- (111) crystal plane of beta-phase PbF2, as a surface, top Pb atom (originally bonded to 7 F) carrying 2 NH3, simulation cell with a 1.35 nm² cross-section parallel to the surface: r2SCAN+rVV10 (remark: a state may be metastable) net Bader charge on the Pb atom 1.54 e, total Bader charge of the ligands 0.12 e, outward shift of the Pb atom 0.44 angstrom, smallest bond length linking the lead atom to the surface 2.40 angstrom, Nb(Pb–surface), remaining 3
- rhombohedral perovskite lanthanum aluminum oxide, Pb_Al: r2SCAN net atomic charge of Pb from Bader analysis, defect charge state +1 2.25 e, net atomic charge of Pb from Bader analysis, defect charge state -1 1.33 e